Formula; Symmetry; System; Theory; Remark; Result
rhombohedral MgTi2C(11-20) slab; R3m, No. 160; 4.6 Å film; DFT-PBEsol; -; work function 3.35 eV
trigonal Zr6MnS2; P31m, No. 157; neutral Ar interstitial, 27-atom cell; HISS; doubtful; net spin moment of the cell 5.741 μB
tetragonal CoNiCu3(1 1 0) slab; I4mm, No. 107; 3.5 Å film; DFT-PBEsol; -; "density of states within about 0.2 eV of the Fermi level 0.946 states/eV per atom; spin polarisation near the Fermi level -56.31 %; largest spin moment on one atom 1.856 μB"
hexagonal Y2AuCuSi2; P-6m2, No. 187; Pt replacing Cu, 1 in 4; DFT (LDA); -; density of states within about 0.4 eV of the Fermi level 0.471 states/eV per atom